Calculated properties

According to revTPSS, PdNi7Si8 (Cm) has a DOS within ~0.4 eV of EF of 0.289 states/eV per atom.
According to HSE, Ti2MnRh2CuGa2 (P-4m2) has a single-crystal elastic constant C33 of 269.7 GPa, a single-crystal elastic constant C44 of 114.7 GPa, a Poisson's ratio νH in the Hill approximation of 0.291, a polycrystalline longitudinal elastic wave velocity vl of 6.092 km/s, a S-wave velocity of the polycrystalline material of 3.309 km/s and a θD from the mean sound velocity of 462.2 K.
According to LDA, Ba2SrTi3O9 (Amm2) (-4.5% biaxial strain in the (010) plane) has a calculated direct gap Eg,dir of 1.978 eV.
At the vdW-DF-cx level, BaPbHfNbO6 (P4/nmm) (remark: doubtful: the average over energy may be far from the value at the Fermi level itself, and can even change the other way) shows a DOS within ~0.4 eV of EF of 0.323 states/eV per atom.